r2SCAN predicts that Ti-doped polar orthorhombic ZrO2 (Pca2₁) with Ti on 18.8% of cation sites (stress-free, one quasi-random Zr26Ti6O64 cell, single domain, axis 1 the long one and 3 along the polarization as counted from fluorite) (remark: not checked against measurements) has a piezoelectric stress coefficient e31 of -4.43 C m⁻², a piezoelectric stress coefficient e32 of -2.98 C m⁻², a piezoelectric stress coefficient e15 of -0.77 C m⁻² and a piezoelectric stress coefficient e24 of 0.54 C m⁻². LDA predicts that Ti-doped polar orthorhombic Hf0.5Zr0.5O2 (Pca2₁) with Ti on 6.25% of cation sites ((001) film at -3% biaxial strain, one quasi-random Hf15Zr15Ti2O64 cell, single domain, axis 1 the long one and 3 along the polarization as counted from fluorite) (remark: not checked against measurements) has a piezoelectric stress coefficient e31 of -0.57 C m⁻², a piezoelectric stress coefficient e32 of -1.85 C m⁻², a piezoelectric stress coefficient e15 of 0.04 C m⁻² and a piezoelectric stress coefficient e24 of 1.01 C m⁻².